Calculated properties

hexagonal Dy-Cd compound DyCd2 (#191) was studied in DFT (r2SCAN), where its shear modulus equals 35 GPa and its Young's modulus equals 88 GPa.
the tetragonal strontium magnesium gallium nitride SrMg2Ga2N4(120) surface (#83) was studied in DFT (r2SCAN), where its ionization energy equals 3.0 eV.